DFT results

[HISS] alpha-quartz SiO2, H at an interstitial site paired with B replacing Si, total magnetic moment 1 μB for q = +1 and 0 μB for q = 0 (remark: such values missed their lab check): vertical emission energy if radiative (electron capture at charge +1) = 6.14 eV, vertical photoionization energy (hole release from charge +1) = 2.83 eV
[DD-r2SCAN] monoclinic HfO2 [P21/c], interstitial Co, net spin 2 μB at charge +1 and 1 μB at charge 0, in a metastable form at charge +1 (remark: the host also self-traps holes; such values missed their lab check): vertical emission energy if radiative (hole capture at charge 0) = 3.76 eV, vertical photoionization energy (hole release from charge +1) = 6.53 eV